Formula	Symmetry	Case	Functional	Remark	Result
N-on-O substitution near the SiO2/polar Al0.25Ga0.75N interfaces	-	2.5 Å from the N-face Al0.25Ga0.75N (000-1) interface (interface 2) into the amorphous SiO2, bonded to 2 Si	HISS	one site in one model; includes a wider rearrangement of the stack; not converged with the cell's size; the same calculation in HSE06 missed its lab check	thermodynamic charge-state transition energy (+3/+2) from the valence band top of Al0.25Ga0.75N 0.48 eV; thermodynamic charge-state transition energy (+2/+1) from the valence band top of Al0.25Ga0.75N 1.31 eV
reaction hfac* → CF2C(O)CHC(CF3)O* + F* on Al/Cu-terminated θ-CuAl2(101)	-	hfac: hexafluoroacetylacetonate	rev-vdW-DF2	this method missed its lab check; the surface itself rearranges	Ea from the adsorbed reactant 0.25 eV
La2O3(0001) (hexagonal, hydroxylated, 10.0 OH/nm²)	-	surface O atom (bonded to 2 H and 2 La; donating 2 H bonds to O; 0.3 Å above the adsorbate-free surface's top heavy atom) beside intact adsorbed hexafluoroacetylacetone (enol), surface concentration Γ = 0.83 nm⁻²	PBEsol ΔSCF on r2SCAN+rVV10 geometries	its lab check passed, but had no case like this; one of several forms of this termination; the surface is metastable, as it has a lower form; a bond of the surface opens; a little less sure, as it converged slowly	O 1s core-level binding energy (CLBE, from the surface's pre-adsorption vacuum level, aligned to one measured peak) 536.42 eV
thermal ALD of Mo on Mo(111) from Mo(CH2CHCH2)Cp(CO)2, then O3	-	doses: 10 Pa for 2 s then 100 Pa for 10 s, with 5 s purges	a mean-field microkinetic model on optB88-vdW//rev-vdW-DF2 (worse than guessing on published processes)	this model missed its lab check; the growth of metal is probably false, as such processes give oxides; the precursor already loosens a ligand as it lands; the model has no sink for the precursor's carbon, so any that stays limits growth; saturation is unsure, as dense layers rebuild the surface; self-limited growth	net Mo deposition per ALD cycle at 400 °C 3.7 atoms/nm²
dissociation of adsorbed AlH(CH3)2 into Al(CH3)2* and H* on Al-terminated Al3Ti(110) bearing 3.6 N(CH3)2 per nm²	-	lateral cell area: 1.4 nm²	optB88-vdW//rev-vdW-DF2	the same calculation in rev-vdW-DF2 missed its lab check on clean surfaces' barriers; the layer rearranges into a higher form than its reference, and a lower one may exist; an adsorbed state may be short-lived; only an estimate, as no saddle converged	reverse activation energy relative to the separately adsorbed products 0.11 eV
amorphous oxide with a metal composition of In:Ga:Zn = 10:1:1	-	O atom (bonded to 3 In and 1 Ga; 2.95 Å from the defect) at an O vacancy with one H 2.5 Å away (charge -1; as H on metal; the missing O was bonded to 3 In and 1 Ga; the metals nearest to the vacant site are Ga at 1.6 Å, In at 2.1 Å, In at 2.2 Å, In at 2.4 Å and In at 3.6 Å)	HSE06 on r2SCAN geometries	such values missed their lab check; a learned potential made the glass; the structure isn't a minimum in HSE06; metals trap two of the electrons, and in HSE06 such forms are almost never as stable as charge +1	C_Q(¹⁷O) -2.13 MHz
Si2N2O	Cmc21	Mn on Si's site, net spin 4 μB at charge -1 and 5 μB at charge -2	DD-r2SCAN	such barriers missed their lab check, and real ones can be far lower	electron capture barrier Eb (classical, CCD, initial charge state q = -1) 1.67 eV; Marcus barrier for electron capture in charge state -1 1.46 eV; Eb (Marcus), hole capture, q = -2 2.36 eV
amorphous oxide with a metal composition of In:Ga:Zn = 4:1:1	-	O atom (bonded to 3 In, 1 Ga and 1 Zn at 1.97 to 2.60 Å), pristine, quenched model 5	LAK on r2SCAN geometries	such values missed their lab check; a learned potential made the glass	C_Q(¹⁷O) 1.76 MHz
reaction SiH2N(C(CH3)(NCH3))(CH3)* → Me-amd* + SiH2* on Ni/Si-terminated NiSi(010) (axes b < a < c)	-	Me-amd: N,N'-dimethylacetamidinate	optB88-vdW//rev-vdW-DF2	the same calculation in rev-vdW-DF2 missed its lab check	Ea from the adsorbed reactant 0.47 eV
a Si vacancy near the interface of SiO2 on 4H-SiC(11-20)	-	5.3 Å into the 4H-SiC from interface 1, at a site bonded to 4 C	r2SCAN meta-GGA	one site in one model; the same calculation in HSE06 missed its lab check	effective U for charge state -2 0.39 eV; effective U for charge state -3 0.52 eV
β-Si3N4	P63/m	interstitial Ag, charge 0, spin 1/2, about C3h symmetry	r2SCAN on HSE06 geometries	-	N↑ − N↓ summed over all Ag atoms 0.41 electrons; N↑ − N↓ summed over all N atoms 0.47 electrons; N↑ − N↓ summed over all Si atoms 0.11 electrons
amorphous In-Ga-Zn oxide (In:Ga:Zn = 4:2:3)	-	O atom (bonded to 2 In and 2 Zn; 3.68 Å from the defect) at an O vacancy (charge +2; the missing O was bonded to 1 In, 1 Ga and 1 Zn; nearest metals In at 2.3 Å, Zn at 2.7 Å, Zn at 2.7 Å, Ga at 3.2 Å and Ga at 3.4 Å)	r2SCAN meta-GGA	such values missed their lab check; a learned potential made the glass; includes a lasting rearrangement of the glass; the sign means little, as η is near 1	C_Q(¹⁷O) 1.65 MHz; electric field gradient asymmetry parameter 0.90
Be-doped tetragonal (P42/nmc) ZrO2 with Be on 3.12% of cation sites and compensating vacancies on 1.56% of O sites	-	epitaxially strained to the (111) plane of the polar phase at +2% biaxial strain, in its own lowest-energy orientation, single Zr31BeO63 SQS	DFT-LDA	the same calculation in r2SCAN+rVV10 missed its lab check; the tetragonal cell is distorted, and is tetragonal only on average	energy relative to the polar orthorhombic Pca2_1 film -26.2 meV per formula unit
amorphous Al2O3 capped with amorphous HfO2	-	O atom (bonded to 2 Al at 1.77 to 1.78 Å and 1 Hf at 2.04 Å; 3.7 Å from the defect's centre; 1.0 Å into the amorphous Al2O3 from the interface) at interstitial H (charge +1; 0.7 Å into the amorphous HfO2 from the interface) in a stack	PBEsol ΔSCF on HSE06 geometries	atoms' shifts narrowly missed their lab check; one small model of the interface; includes a wider rearrangement of the stack	O 1s CLS vs. mean BE inside defect-free a-Al2O3 0.70 eV; initial-state O 1s CLS vs. the mean line of the defect-free a-Al2O3 interior 0.80 eV; screening contribution to the O 1s binding-energy shift with respect to the average inside the a-Al2O3 without the defect -0.10 eV
lone Ru adatom at a step of V(110) whose edge runs along a close-packed row	-	-	transition-state theory on RPBE with PBEsol's prefactor	the same calculation in r2SCAN+rVV10 missed its lab check on barriers	step-edge diffusion hop rate per path along the lower side of the step at 25 °C 2e+06 s⁻¹; step-edge diffusion hop rate per path along the lower side of the step at 100 °C 3.4e+07 s⁻¹; step-edge diffusion hop rate per path along the lower side of the step at 250 °C 8.5e+08 s⁻¹; step-edge diffusion hop rate per path along the lower side of the step at 400 °C 5.1e+09 s⁻¹
(101)-oriented alpha-cristobalite SiO2 with 4.9 Q3 Si-OH surface sites per nm²	-	band of the antisymmetric C-H stretch of CH3 bonded to Si (6 modes per cell) at the reacting site before the step O-SiMe3* + ZrCl4 → O-ZrCl3* + SiMe3Cl (earlier: SiMe3(NMe2) binds at O-H and loses NMe2 as HNMe2), A_cell = 1.6 nm²	rev-vdW-DF2	-	mean bond distance of the stretching bonds 1.103 Å
tetragonal IrO2	P4_2/mnm	Zn diffusing interstitially	PBEsol on r2SCAN geometries	not checked against measurements; a structure wasn't relaxed in its final electronic state	diffusion barrier along [001] 0.16 eV; migration energy for three-dimensional diffusion 2.25 eV; formation energy of the highest transition state for Zn migration, referenced to bulk Zn 2.48 eV
germanium vacancy close to the interface between SiO2 and Si0.5Ge0.5(001) strained to the Si lattice constant	-	d_int = 6.2 Å in Si0.5Ge0.5 (interface #2), 1NN shell: 2 Ge, 2 Si	HSE06 hybrid DFT	one site in one model; one charge is only metastable; not converged with the cell's size; this method missed its lab check	thermodynamic charge-state transition energy (+1/0) from the valence band top of Si0.5Ge0.5 -0.31 eV; CTL (+1/0) depth below the Si0.5Ge0.5 CBM 1.05 eV; (+1/0) charge transition level above the a-SiO2 VBM 4.38 eV; conduction band minimum of amorphous SiO2 minus the (+1/0) charge transition level 3.09 eV
the reaction Rh(hfac)(CO)2* → Rh(CF3C(O)CC(CF3)O)(CO)2* + H* on Rh(211) precovered with 10.1 H per nm²	-	1.78 nm² cell, hfac: hexafluoroacetylacetonate	harmonic transition-state theory on RPBE//rev-vdW-DF2	the barrier may be far too high, as the path may not begin at the reactant's lowest pose; may be too fast, as any rise to the separated fragments isn't counted; the reactant is unbound in this method, so this means little	log10 kf(200 °C) in s⁻¹ 4.2; log10 kf(300 °C) in s⁻¹ 5.9; log10 kf(400 °C) in s⁻¹ 7.2
hexagonal MoP	P-6m2	vacancy-assisted Si migration, substitutional on the Mo site, paired with V_Mo	PBEsol on r2SCAN geometries	the same calculation in r2SCAN missed its lab check; a structure wasn't relaxed in its final electronic state	Q at fixed vacancy concentration 3.21 eV
hexagonal AlTi2C	P6_3/mmc	Ni interstitial defect	RPBE on r2SCAN geometries	not checked against measurements	Ni defect formation energy (reference: elemental bulk Ni) 0.00 eV
bare AlN(10-10)	-	band of the antisymmetric N-C stretch of CH3 bonded to N (one mode per cell) at the reacting site after the step SiMe3(NMe2) → SiMe3* + NMe2*, 0.9 nm² cell	r2SCAN+rVV10	not checked against measurements; the product may have lower forms	IIR per cell (E ⊥ surface) 0.3 km/mol
amorphous Al2O3 surface at a coverage of 7.2 OH per nm²	-	surface O atom (bonded to H and 2 Al, and to Hf of the adsorbate; donating an H bond to O; 1.3 Å below the adsorbate-free surface's top heavy atom) beside intact adsorbed Hf(OtBu)4, surface concentration Γ = 0.45 nm⁻²	r2SCAN ΔSCF on r2SCAN+rVV10 geometries	its lab check passed, but had no case like this; one small patch, and a learned potential made the glass; the surface is metastable, as it has a lower form; partly dissociated, with a bond stretched by over 18%; a bond of the surface opens	O 1s core-level binding energy (CLBE, from the surface's pre-adsorption vacuum level, aligned to one measured peak) 537.24 eV; oxygen 1s core-electron binding energy shift (ΔCEBE) from the same level in the substrate 1.21 eV; initial-state part of BE(O 1s) − BE(substrate O 1s) 0.89 eV; final-state contribution to the O 1s core-level shift relative to the substrate peak 0.32 eV
TaP	I41md	free-standing 3.04 nm thick (112) film, 28 atomic layers, unlike faces with the top one Ta-terminated	r2SCAN meta-GGA	magnetic here, unlike the bulk, perhaps spuriously; functionals differ widely on its moments	density of states at the Fermi level 0.230 states/(eV atom)